First-principles data

In<sub>2</sub>Pd<sub>2</sub>Cu (P-3m1) by MACE-MPA-0 (machine-learned potential) (remark: without LO-TO splitting) => highest phonon wavenumber at q = 0 (without LO–TO splitting) 164 cm^-1
CsDyS2 (R-3m) by GGA-PBEsol => net magnetization 1.2 μB per atom
Y2SbTe (R-3m) by r²SCAN => density of electronic states g(E) within roughly 0.4 eV on either side of the Fermi level 0.392 states/eV per atom
AlCu<sub>2</sub>Pt<sub>3</sub> (Cmmm) by SG4 => density of electronic states g(E) within roughly 0.4 eV on either side of the Fermi level 0.377 states/eV per atom
BaYCuTe2Se (Cmc21) by r²SCAN => directionally averaged hole effective mass (harmonic mean) 0.407 mₑ
InNi<sub>2</sub>Pd (P4/mmm) by GGA-PBEsol => net magnetization 0.1 μB per atom
NiTiSrAs<sub>2</sub> (I-4m2) by MACE-MPA-0 (machine-learned potential) => bulk modulus 68 GPa
InRhRuHf (P-43m), (111) in-plane biaxial strain of -1.5% by GAM => cell volume per atom 17 Å^3/atom
Al<sub>2</sub>Mg<sub>3</sub>P<sub>4</sub> (C2/c), at 6 GPa by vdW-DF3-opt1 => directionally averaged hole effective mass (harmonic mean) 0.450 mₑ
MoW<sub>2</sub>Ge<sub>2</sub>Si<sub>4</sub> (Fmm2), sheared by +3% between the [001] and [100] axes by GGA-PBEsol => density of electronic states g(E) within roughly 0.2 eV on either side of the Fermi level 0.132 states/eV per atom, energy relative to the unstrained structure 5.433 meV/atom, shear stress τ 4.150 GPa
SnHgSeTe (R3m) by LDA (remark: doubtful: it includes the strain energy of another functional's geometry) => total energy with respect to the Amm2 structure -106.9 meV/atom
Si (C2/m) by GFN1-xTB (tight binding) (remark: without LO-TO splitting) => highest phonon wavenumber at q = 0 (without LO–TO splitting) 464 cm^-1 [expt.: Si (Fd-3m): highest zone-centre phonon = 520 cm⁻¹ (Raman scattering)]